First-principles data

With r2SCAN, we obtain for CuS7SnTb3 (P63, No. 173) a highest polar LO phonon frequency of 397 cm-1.